Computed values

Ta2Pd3Te5 (No. 62) was studied in rev-vdW-DF2, where its ρ equals 8.95 g/cm3, its energy relative to competing phases equals -4 meV atom⁻¹ and its DOS at the Fermi level equals 0.21 per eV per atom.
Within r2SCAN+rVV10, Ba32Ga12O (No. 1) is found to have a modulus of rigidity (G) of 9 GPa and a Young modulus of 21 GPa.